DFT results

With a mean-field microkinetic model on r²SCAN+rVV10//rev-vdW-DF2 (worse than guessing on published processes), we obtain for ABC-type thermal ALD of Rh on Rh(111) (A = Rh(C2H4)2Cp, B = NH3, C = H2) (doses: 10 Pa for 2 s then 100 Pa for 10 s then 100 Pa for 10 s, with 5 s purges) (remark: this model missed its lab check; the model has no sink for the precursor's carbon, so any that stays limits growth; the slab's lower magnetic state isn't used; no growth of Rh; that may be false, as this functional puts deposition too far uphill; not yet steady) a net Rh growth per cycle (100 °C) of 0.0082 atoms/nm².

With a mean-field microkinetic model on optB88-vdW//rev-vdW-DF2 (worse than guessing on published processes), we obtain for thermal ALD of RhSi on Si-terminated MnP-type RhSi(011) (axes b < a < c) from Rh(acac)3, then SiCl4, then H2 (doses: 10 Pa for 2 s then 100 Pa for 10 s then 100 Pa for 10 s, with 5 s purges, acac: acetylacetonate) (remark: this model missed its lab check; growth from the precursor alone may be false; the model has no sink for the precursor's carbon, so any that stays limits growth; no growth of RhSi, with solid SiO2 favoured; that may be false, as this functional puts deposition too far uphill) a net Rh growth per cycle (200 °C) of 0.00 atoms/nm² and a net Si growth per cycle (200 °C) of 0.00 atoms/nm².